DFT results

| Crystal | Space group | Theory | Lowest zone-center optical phonon frequency (negative if imaginary) [1/cm] |
|---|---|---|---|
| monoclinic MgSc$_2$GeO$_6$ | P2$_1$/c | MACE-MPA-0 (machine-learned potential) | 109.0 |